{"compound": "O vacancy close to the o-Hf0.5Zr0.5O2(100)/a-SiO2 heterointerface", "system": "interface 2, 4.5 Å deep in orthorhombic Hf0.5Zr0.5O2, 1 bonds to Hf and 2 to Zr", "method": "TASK", "remark": "one site in one model; the same calculation in HSE06 missed its lab check", "spacing of the (q/q−1) and (q+1/q) charge transition levels, U_eff = ε(q/q−1) − ε(q+1/q), at q = +1 [eV]": 0.72, "spacing of the (q/q−1) and (q+1/q) charge transition levels, U_eff = ε(q/q−1) − ε(q+1/q), at q = 0 [eV]": 1.03, "spacing of the (q/q−1) and (q+1/q) charge transition levels, U_eff = ε(q/q−1) − ε(q+1/q), at q = -1 [eV]": 0.02}
{"compound": "a Si vacancy near the interface of HfO2 on Si(001)", "system": "8.5 Å into the Si from interface 1, the upper (001) face of Si against HfO2, at a site bonded to 4 Si", "method": "TASK", "remark": "one site in one model; the defect moves or rebonds away from this site; not converged with the cell's size; the same calculation in HSE06 missed its lab check", "spacing of the (q/q−1) and (q+1/q) charge transition levels, U_eff = ε(q/q−1) − ε(q+1/q), at q = 0 [eV]": 0.63, "spacing of the (q/q−1) and (q+1/q) charge transition levels, U_eff = ε(q/q−1) − ε(q+1/q), at q = -1 [eV]": 0.40}
{"compound": "C dangling bond (backed by three Si, a C adatom on the hollow site) near the interface of SiO2 on the polar faces of 4H-SiC (model 4)", "system": "0.4 Å inside the amorphous SiO2 layer from interface 1, which it forms with the Si face ((0001)) of 4H-SiC", "method": "HSE06", "remark": "one site in one model; this method missed its lab check", "spacing of the (q/q−1) and (q+1/q) charge transition levels, U_eff = ε(q/q−1) − ε(q+1/q), at q = 0 [eV]": 1.93}
{"compound": "V_O near the SiO2/Si0.5Ge0.5(001) interface, Si0.5Ge0.5 strained to Si", "system": "interface 1, depth 2.7 Å into a-SiO2, 2 silicon neighbors", "method": "HISS", "remark": "one site in one model; not converged with the cell's size; the same calculation in HSE06 missed its lab check", "spacing of the (q/q−1) and (q+1/q) charge transition levels, U_eff = ε(q/q−1) − ε(q+1/q), at q = +1 [eV]": -2.43}
{"compound": "V_O near the a-Al2O3/a-SiO2 interface", "system": "interface 1, depth 1.7 Å into a-SiO2, 2 silicon neighbors", "method": "HSE06", "remark": "one site in one model; not converged with the cell's size; this method missed its lab check", "spacing of the (q/q−1) and (q+1/q) charge transition levels, U_eff = ε(q/q−1) − ε(q+1/q), at q = +1 [eV]": -0.75}
{"compound": "O_i in low-density a-InGaZnO4 (ρ = 4.75 g/cm³)", "system": "site with a peroxo group for q = 0, binding Ga (1.89 Å) and In (2.15 Å) through one O, Zn (2.05 Å) and In (2.22 Å) through the other", "method": "HSE06 (relaxed in HSE06)", "remark": "a learned potential made the glass; not checked against measurements, and a related check on crystals missed; one site in one model; includes a lasting rearrangement of the glass; a lower form of another sort isn't counted", "correlation energy U [eV]": -1.00}
{"compound": "near-interface Ga dangling bond backed by three N, SiO2 on the polar faces of Al0.25Ga0.75N", "system": "in the Al0.25Ga0.75N layer, 0.6 Å from its metal-polar (0001) boundary with SiO2 (interface 1)", "method": "r2SCAN", "remark": "one site in one model; the same calculation in HSE06 failed its lab check on Si and SiC", "spacing of the (q/q−1) and (q+1/q) charge transition levels, U_eff = ε(q/q−1) − ε(q+1/q), at q = 0 [eV]": 0.75}
{"compound": "nitrogen incorporated in place of oxygen in an amorphous In-Zn-O network (In-to-Zn ratio of 1 to 1)", "system": "at an O site with original bond lengths of 1.97, 1.98 and 2.02 Å (Zn–O) and 2.21 Å (In–O)", "method": "HSE06 (relaxed in HSE06)", "remark": "a learned potential made the glass; not checked against measurements, and a related check on crystals missed; one site in one model", "correlation energy U [eV]": -0.19}
{"compound": "O interstitial in amorphous In-Ga-Zn-O (In:Ga:Zn = 1:3:6)", "system": "at a site where it rests at charge 0 as a peroxide ion, with O bonded to Ga at 1.92 Å, Zn at 2.02 Å, and O bonded to Zn at 2.05 Å, Zn at 2.06 Å, In at 2.65 Å", "method": "HSE06", "remark": "a learned potential made the glass; not checked against measurements, and a related check on crystals missed; a single hole may be bound too weakly; one site in one model", "correlation energy U [eV]": -0.83}
{"compound": "an O vacancy near the interface of amorphous HfO2 on amorphous In3GaZn2O8", "system": "2.5 Å into the amorphous In3GaZn2O8 from interface 1, at a site bonded to 3 In + 1 Zn", "method": "HSE06", "remark": "one site in one model; a lower structure may be missing; this method missed its lab check", "spacing of the (q/q−1) and (q+1/q) charge transition levels, U_eff = ε(q/q−1) − ε(q+1/q), at q = +1 [eV]": -0.28}
{"compound": "O interstitial in amorphous In-Ga-Zn-O (In:Ga:Zn = 3:1:1)", "system": "at a site where it rests at charge 0 as a peroxide ion, with O bonded to Zn at 1.96 Å, In at 2.22 Å, In at 2.26 Å, and O bonded to Ga at 2.03 Å, Zn at 2.05 Å, In at 2.59 Å", "method": "HISS", "remark": "a learned potential made the glass; not checked against measurements, and a related check on crystals missed; a single hole may be bound too weakly; one site in one model; a lower form of another sort isn't counted", "correlation energy U [eV]": -0.56}
{"compound": "interstitial O2 in amorphous In-Ga-O (In:Ga = 2:1)", "system": "at a site beside a void where it rests at charge 0 as a triplet O2 molecule, with O bonded to In at 2.60 Å, and O bonded to In at 2.54 Å", "method": "r2SCAN", "remark": "a learned potential made the glass; not checked against measurements, and a related check on crystals missed; one site in one model; includes a lasting rearrangement of the glass", "correlation energy U [eV]": -0.54}
{"compound": "interstitial O in non-crystalline In-Zn oxide of metal ratio In:Zn = 1:2", "system": "at a site where it rests at charge 0 as a peroxide ion, with O bonded to Zn at 1.97 Å, Zn at 2.08 Å, and O bonded to In at 2.13 Å, In at 2.23 Å, Zn at 2.42 Å", "method": "HSE06 (relaxed in HSE06)", "remark": "a learned potential made the glass; not checked against measurements, and a related check on crystals missed; one site in one model", "correlation energy U [eV]": -0.40}
{"compound": "O interstitial in amorphous In-Ga-Zn-O (In:Ga:Zn = 1:3:2)", "system": "site forming a peroxide in charge state 0, one O bonded to Ga (1.92 Å) and Zn (2.12 Å), the other to Ga (1.89 Å) and Zn (2.00 Å)", "method": "HISS", "remark": "a learned potential made the glass; not checked against measurements, and a related check on crystals missed; a single hole may be bound too weakly; one site in one model", "correlation energy U [eV]": -0.87}
{"compound": "a Ge dangling bond (backed by three Ge) near the interface of nitrided GeO2 on Ge(001)", "system": "0.9 Å into the Ge from interface 2", "method": "HISS", "remark": "one site in one model; the same calculation in HSE06 failed its lab check on Si and SiC", "spacing of the (q/q−1) and (q+1/q) charge transition levels, U_eff = ε(q/q−1) − ε(q+1/q), at q = 0 [eV]": 0.56}
{"compound": "self-trapped holes (peroxide, charge state +2) in amorphous In-Zn-O (In:Zn = 5:1)", "system": "on atoms at most a few Å from an O site at the VB maximum, starting bond distances to Zn/Zn/In = 1.87/1.88/2.07 Å", "method": "HISS", "remark": "a learned potential made the glass; not checked against measurements, and a related check on crystals missed; a single hole may be bound too weakly; one site in one model", "correlation energy U [eV]": -0.58}